Crystal, Symmetry, Method, Computed largest gap near EF [eV], Computed electronic gap between occupied and empty levels [eV]
orthorhombic strontium calcium gallium oxide (SrCaGa4O8), Imm2, r²SCAN+D3(BJ)-ATM, 3.686, 3.686